{"formula": "the gas-phase dissociation ZrOI⁻ → ZrO⁻ + I", "xc": "ωB97M-V//ωB97X-D3(BJ)", "remark": "not checked against measurements; spin-contaminated", "reaction energy for dissociation at 0 K [eV]": 3.80}
{"formula": "dissociation of MnOBr⁻ into MnO⁻ and Br in the gas phase", "xc": "ωB97M-V//ωB97X-D3(BJ)", "remark": "not checked against measurements", "reaction energy for dissociation at 0 K [eV]": 4.40}
{"formula": "gas-phase fragmentation of W(O)H⁺ to O⁺ and neutral WH", "xc": "ωB97M-V//ωB97X-D3(BJ)", "remark": "not checked against measurements", "reaction energy for dissociation at 0 K [eV]": 12.96}
{"formula": "dissociation of HfCl4(C2H4)⁻ into HfCl3(C2H4)⁻ and Cl in the gas phase", "xc": "ωB97M-V//ωB97X-D3(BJ)", "remark": "not checked against measurements", "reaction energy for dissociation at 0 K [eV]": 3.69}
{"formula": "the gas-phase dissociation BH(NEtMe)⁻ → B(NEtMe) + H⁻", "xc": "ωB97M-V//ωB97X-D3(BJ)", "remark": "not checked against measurements; the ion is at best metastable", "reaction energy for dissociation at 0 K [eV]": 2.07}
{"formula": "gas-phase dissociation GaCl2(OPh)⁺ → GaCl(OPh)⁺ (rearranged) + Cl", "xc": "ωB97M-V//ωB97X-D3(BJ)", "remark": "not checked against measurements", "reaction energy for dissociation at 0 K [eV]": 3.37}
{"formula": "gas-phase dissociation Nb(NtBu)H2⁻ → NbH2⁻ + NtBu", "xc": "ωB97M-V//ωB97X-D3(BJ)", "remark": "not checked against measurements; unsure, as CCSD(T) disagrees", "reaction energy for dissociation at 0 K [eV]": 5.72}
{"formula": "unimolecular gas-phase decomposition of the rearranged Mo(O)HCl monocation to MoHCl + O⁺", "xc": "ωB97M-V//ωB97X-D3(BJ)", "remark": "not checked against measurements", "reaction energy for dissociation at 0 K [eV]": 11.83}
{"formula": "gas-phase dissociation Si(NMe2)3(OEt)⁺ → Si(NMe2)2(OEt) + NMe2⁺", "xc": "ωB97M-V//ωB97X-D3(BJ)", "remark": "not checked against measurements; a ground state's spin is unsure; the ion is taken intact, though it has a lower isomer", "reaction energy for dissociation at 0 K [eV]": 5.95}
{"formula": "gas-phase dissociation SiH2(NMe3)⁺ → SiH2⁺ + NMe3", "xc": "ωB97M-V//ωB97X-D3(BJ)", "remark": "not checked against measurements", "reaction energy for dissociation at 0 K [eV]": 3.76}
{"formula": "gas-phase dissociation SnH2(OMe)⁺ → SnH2 + OCH3⁺ (rearranged)", "xc": "ωB97M-V//ωB97X-D3(BJ)", "remark": "not checked against measurements", "reaction energy for dissociation at 0 K [eV]": 1.99}
{"formula": "unimolecular gas-phase decomposition of the rearranged CFClBr2 monocation to CClBr2 + F⁺", "xc": "ωB97M-V//ωB97X-D3(BJ)", "remark": "not checked against measurements", "reaction energy for dissociation at 0 K [eV]": 11.58}
{"formula": "CuCl(PH3)⁻(g) → Cu(PH3)(g) + Cl⁻(g)", "xc": "ωB97M-V//ωB97X-D3(BJ)", "remark": "not checked against measurements", "reaction energy for dissociation at 0 K [eV]": 1.50}
{"formula": "gas-phase dissociation ZnMe(StBu)⁻ → ZnMe + StBu⁻", "xc": "ωB97M-V//ωB97X-D3(BJ)", "remark": "not checked against measurements", "reaction energy for dissociation at 0 K [eV]": 1.46}
{"formula": "gas-phase dissociation SnMe3⁺ → SnMe2⁺ + CH3", "xc": "ωB97M-V//ωB97X-D3(BJ)", "remark": "not checked against measurements", "reaction energy for dissociation at 0 K [eV]": 3.02}
{"formula": "the gas-phase dissociation HfMe3⁻ → HfMe2 + CH3⁻", "xc": "ωB97M-V//ωB97X-D3(BJ)", "remark": "not checked against measurements; the spin-orbit correction may lower a closed shell slightly too much", "reaction energy for dissociation at 0 K [eV]": 3.42}
{"formula": "gas-phase dissociation AlMeBr⁺ → AlBr + CH3⁺", "xc": "ωB97M-V//ωB97X-D3(BJ)", "remark": "not checked against measurements", "reaction energy for dissociation at 0 K [eV]": 4.35}
{"formula": "gas-phase dissociation Se(OEt)⁺ → Se⁺ + OEt", "xc": "ωB97M-V//ωB97X-D3(BJ)", "remark": "not checked against measurements; a structure keeps a stray imaginary mode", "reaction energy for dissociation at 0 K [eV]": 3.49}
{"formula": "gas-phase dissociation GeCl2(OiPr)⁺ → GeCl(OiPr)⁺ + Cl", "xc": "ωB97M-V//ωB97X-D3(BJ)", "remark": "not checked against measurements; the ion is at best metastable", "reaction energy for dissociation at 0 K [eV]": 3.39}
{"formula": "gas-phase dissociation In(C5Me5)⁺ → In⁺ + C5Me5", "xc": "ωB97M-V//ωB97X-D3(BJ)", "remark": "not checked against measurements", "reaction energy for dissociation at 0 K [eV]": 1.72}
{"formula": "gas-phase dissociation GeCl2(NMe3)⁺ → GeCl2 + NMe3⁺", "xc": "ωB97M-V//ωB97X-D3(BJ)", "remark": "not checked against measurements", "reaction energy for dissociation at 0 K [eV]": 0.65}
{"formula": "gas-phase dissociation HfCl(NMe2)2⁺ → Hf(NMe2)2 + Cl⁺", "xc": "ωB97M-V//ωB97X-D3(BJ)", "remark": "not checked against measurements", "reaction energy for dissociation at 0 K [eV]": 12.16}
{"formula": "gas-phase dissociation AcOMe⁻ (in loosely held pieces) → OAc + CH3⁻", "case": "parent molecule: methyl acetate", "xc": "ωB97M-V//ωB97X-D3(BJ)", "remark": "not checked against measurements; the ion is at best metastable", "reaction energy for dissociation at 0 K [eV]": 3.35}
{"formula": "gas-phase fragmentation reaction [As(NCO)3]⁺ → [NCO]⁺ + As(NCO)2", "xc": "ωB97M-V//ωB97X-D3(BJ)", "remark": "not checked against measurements", "reaction energy for dissociation at 0 K [eV]": 4.97}
{"formula": "reaction AsO(OH)2⁺(g) → As(OH)2⁺(g) + O(g)", "xc": "ωB97M-V//ωB97X-D3(BJ)", "remark": "not checked against measurements", "reaction energy for dissociation at 0 K [eV]": 1.90}
{"formula": "OsOCl2⁻(g) → OsOCl(g) + Cl⁻(g)", "xc": "ωB97M-V//ωB97X-D3(BJ)", "remark": "not checked against measurements; includes a large, rough spin-orbit shift", "reaction energy for dissociation at 0 K [eV]": 2.55}
{"formula": "gas-phase fragmentation of CoBr(CO)3⁺ to Br⁺ and neutral Co(CO)3", "xc": "ωB97M-V//ωB97X-D3(BJ)", "remark": "not checked against measurements; a ground state's spin is unsure", "reaction energy for dissociation at 0 K [eV]": 6.36}
{"formula": "gas-phase dissociation SnEt3⁺ → SnEt2 + C2H5⁺", "xc": "ωB97M-V//ωB97X-D3(BJ)", "remark": "not checked against measurements", "reaction energy for dissociation at 0 K [eV]": 3.41}
{"formula": "the gas-phase dissociation CF2ClCF2Cl⁺ (much stretched) → CF2Cl⁺ + CF2Cl", "case": "parent molecule: 1,2-dichlorotetrafluoroethane", "xc": "ωB97M-V//ωB97X-D3(BJ)", "remark": "not checked against measurements; DFT may falsely share the charge between the ion's pieces", "reaction energy for dissociation at 0 K [eV]": 0.78}
{"formula": "gas-phase dissociation GeH3(NEt2)⁺ → GeH3⁺ + NEt2", "xc": "ωB97M-V//ωB97X-D3(BJ)", "remark": "not checked against measurements", "reaction energy for dissociation at 0 K [eV]": 3.31}
{"formula": "gas-phase dissociation SnMe3(OAc)⁻ (rearranged) → SnMe3 + OAc⁻", "xc": "ωB97M-V//ωB97X-D3(BJ)", "remark": "not checked against measurements; the ion is at best metastable", "reaction energy for dissociation at 0 K [eV]": 0.92}
{"formula": "the gas-phase dissociation GeCl2(NEt2)⁺ → GeCl2 + NEt2⁺ (rearranged)", "xc": "ωB97M-V//ωB97X-D3(BJ)", "remark": "not checked against measurements; the ion is at best metastable", "reaction energy for dissociation at 0 K [eV]": -1.00}